First-principles data

elementary step CH$_3$NH$_2$* + * → CH$_2$NH$_2$* + H* on tetragonal MoSi$_2$(112) with Si termination | harmonic transition-state theory on RPBE//rev-vdW-DF2 (remark: the barrier may be too low, as DFT didn't follow the whole path) | lg(k$_{fwd}$/s⁻¹) at 200 °C -3.0 | lg(k$_{fwd}$/s⁻¹) at 300 °C -0.1 | lg(k$_{fwd}$/s⁻¹) at 400 °C 1.9 | log10 of the reverse reaction rate per site in s⁻¹ at unit coverages and 300 °C 0.8 | log10 of the reactive uptake coefficient per gas-surface collision at T = 300 °C -11.1
O$_2$ on H-terminated Si$_{0.5}$Ge$_{0.5}$(100)-(2×1), with one H per dimer atom, coverage 0.82 per nm², reacted: 2 of its O on 1 Si, inserted into a surface bond, and in the surface 1 Si-Si bond opened | rev-vdW-DF2//r2SCAN+rVV10 (remark: not checked against measurements; one random arrangement of the alloy; other products may be lower) | reactive adsorption energy E$_{ads}$ vs. gas-phase adsorbate (more negative = stronger binding) -2.13 eV
gaseous CoH(PF3)4, 10 Pa in 100 Pa of N2 | unimolecular rate theory on r2SCAN-D4//PBE0-D3(BJ) (remark: the same calculation in ωB97M-V missed its lab check on main-group rates) | decadic logarithm of the maximum total rate coefficient for single-step unimolecular decomposition in s⁻¹ at 100 °C -9.8 | decadic logarithm of the maximum total rate coefficient for single-step unimolecular decomposition in s⁻¹ at 200 °C -3.3 | decadic logarithm of the maximum total rate coefficient for single-step unimolecular decomposition in s⁻¹ at 300 °C 0.9 | decadic logarithm of the maximum total rate coefficient for single-step unimolecular decomposition in s⁻¹ at 400 °C 3.8 | temperature at which the upper bound on the total single-step unimolecular decomposition rate constant reaches 0.01 s⁻¹ 225 °C
a-In-Zn-O (cation ratio In:Zn = 1:1), O atom (bonded to 3 In and 1 Zn; 3.53 Å from the defect) at interstitial H (charge +1; as a hydroxyl; nearest metals In at 2.6 Å, Zn at 2.6 Å, In at 2.7 Å, In at 2.9 Å and In at 3.0 Å) | r2SCAN (remark: not checked against measurements; a learned potential made the glass; includes a lasting rearrangement of the glass; without the cell's charged background, about 0.2 eV higher per unit of positive charge; with the core hole its sign may differ) | initial-state oxygen 1s core-electron binding energy minus its mean value in the film without defects -0.02 eV | ΔE$_B$(O 1s, initial state) with respect to the same site in the defect-free cell 0.25 eV
Ge (Fd-3m) with Bi on 0.781% of the Ge sites (3.4×10²⁰ cm⁻³), periodic array of neutral dopants, at the undoped r2SCAN lattice, no spin-orbit coupling, conduction band edge taken at L | TASK on r2SCAN geometries (remark: the same calculation in HSE06 missed its lab check; the band edge that is followed isn't the host's outermost in this method) | calculated E$_g$(doped) − E$_g$(undoped), taken between host-like band edges -0.034 eV
monoclinic HfO$_2$(-111) after fluorination to a coverage of 18.3 F/nm², one impact of a neutral 15 eV Ar atom, incident along the normal, aimed at a point 0.1 Å from the highest Hf atom, on a line that passes 0.54 Å from F 1.8 Å above the top and 0.10 Å from Hf at the top, slab at 0 K, depths below the host's highest atom, negative above it | r2SCAN molecular dynamics (remark: one trajectory, not a mean) | distance from the projectile to the nearest atom at 1.3 fs 3.24 angstrom | distance from the projectile to the nearest atom at 8.9 fs 2.60 angstrom | distance from the projectile to the nearest atom at 16.7 fs 2.00 angstrom | distance from the projectile to the nearest atom at 23.8 fs 1.71 angstrom | distance from the projectile to the nearest atom at 28 fs 1.78 angstrom | distance from the projectile to the nearest atom at 44.1 fs 2.56 angstrom
amorphous phase of In-Ga-Zn-O with 1:1:2 cation stoichiometry, Zn atom (neighbours O at 1.92, 1.99, 2.06 and 2.11 Å; H at 1.67 Å; nearest metal Zn at 2.82 Å; 1.67 Å from the defect) at interstitial H (charge 0; as H on metal; nearest metals Zn at 1.7 Å, Zn at 1.7 Å, Ga at 2.7 Å, Zn at 3.1 Å and In at 3.2 Å) | HSE06 on r2SCAN geometries (remark: a learned potential made the glass; the structure isn't a minimum in HSE06; the isotropic part lacks core polarization; this form is never the stable one in HSE06) | isotropic ⁶⁷Zn hyperfine coupling constant -65.1 MHz | smallest-magnitude principal value of the ⁶⁷Zn hyperfine tensor -51.9 MHz | intermediate-magnitude principal component of the zinc-67 hyperfine interaction -58.6 MHz | ⁶⁷Zn hyperfine coupling A$_{zz}$ (largest-magnitude principal value) -84.7 MHz
gadolinium-doped wurtzite Al$_{0.83}$Sc$_{0.17}$N (4.17% of cation sites), stress-free, one quasi-random Al38Sc8Gd2N48 cell | r2SCAN+rVV10 | effective coordination number (ECN) of N 3.8 | average bond length of N 1.925 angstrom
CH3N(CH3)NH adsorbed on N/Ti-terminated TiN(100) | rev-vdW-DF2 | net atoms-in-molecules (AIM) charge of the adsorbate -0.56 e | ΔΦ$_{ads}$ at an area of 1.07 nm² per adsorbate -0.34 eV | largest harmonic frequency of the adsorbed species 3294 cm⁻¹
amorphous InGaZnO$_4$ quenched at 270 K/ps, Ga atom (neighbours O at 1.82, 1.84 and 1.88 Å; nearest metal Zn at 3.00 Å; 1.6 Å from the defect) with the most spin in its sphere at an O vacancy (charge +1; the missing O was bonded to 1 Ga and 2 Zn; nearest metals Ga at 1.6 Å, Zn at 2.0 Å, Zn at 2.4 Å, Ga at 2.7 Å and Ga at 2.7 Å) | r2SCAN (remark: a learned potential made the glass; this form is never the stable one in HSE06) | s-orbital spin population in the atom's PAW sphere 0.101 electrons | p-orbital spin population in the atom's PAW sphere 0.102 electrons | l = 2 spin population in the atom's PAW augmentation sphere 0.009 electrons
gas-phase dissociative ionization e⁻ + GaH2Et → GaH2⁺ + C2H5 + 2 e⁻ | CCSD(T)//ωB97X-D3(BJ) (remark: not checked against measurements) | thermochemical onset at 0 K 10.05 eV
zinc sulfide (ZnS) (space group F-43m), (111) extrinsic stacking fault | HSE06 on r2SCAN geometries (remark: not checked against measurements) | fault energy per unit area 5.1 mJ/m²
Mo (110), bare, inhibitor layer of 1,3-diisopropylimidazol-2-ylidene (bound by IiPr → C9H15N2* + ½ H2), 1.54 nm² cell | r2SCAN+rVV10 (remark: this method missed its lab check on layers' densities and losses) | reaction energy per newly adsorbed molecule as the surface density rises from 0 to 0.7 molecules/nm² -3.70 eV | reaction energy per newly adsorbed molecule as the surface density rises from 0.7 to 1.3 molecules/nm² -3.32 eV | reaction energy per newly adsorbed molecule as the surface density rises from 1.3 to 2 molecules/nm² -1.81 eV
H interstitial near the interface between HfO$_2$/SiO$_2$ and Si$_{0.5}$Ge$_{0.5}$(001) strained to Si, 0.3 Å into the Si0.5Ge0.5 from interface 1, the upper (001) face of Si0.5Ge0.5 against SiO2, bonded to 1 Ge + 1 Si at charge +1, bonded to 1 Si at charge -1 | TASK (remark: one site in one model; shallow levels aren't counted; a lower state of another sort isn't counted) | thermodynamically stable charge state for E$_F$ at the Si$_{0.5}$Ge$_{0.5}$ valence band maximum 1 e | equilibrium charge state with E$_F$ at the conduction band edge of Si$_{0.5}$Ge$_{0.5}$ -1 e
amorphous phase of In-Ga-Zn-O with 10:1:1 cation stoichiometry, O atom (of those within 4 Å) whose 1s level changes most at an O vacancy holding one H (charge +1) | HSE06 on r2SCAN geometries (remark: such values missed their lab check; a learned potential made the glass) | unsigned ¹⁷O QCC (C_Q), avg. of 12 sites 2.88 MHz | unsigned ¹⁷O QCC (C_Q), min. over 12 sites 1.54 MHz | highest absolute value of C_Q(¹⁷O) across 12 sites 5.72 MHz | 1σ spread in the magnitude of C_Q(¹⁷O) across 12 sites 1.43 MHz | size of the quadrupole coupling C_Q of ¹⁷O (mean over the 3 sites where it's bonded to 3 In) 4.32 MHz | size of the quadrupole coupling C_Q of ¹⁷O (mean over the 3 sites where it's bonded to 4 In) 2.40 MHz
polar orthorhombic (Pca21) Hf$_{0.5}$Zr$_{0.5}$O$_2$ with Y on 3.12% of the cation sites and Ta on 3.12% of the cation sites, stress-free, one quasi-random Hf15Zr15YTaO64 cell | HSE06 (remark: not checked against measurements) | a lattice parameter 5.261 angstrom | lattice parameter b 5.050 angstrom | c 5.078 angstrom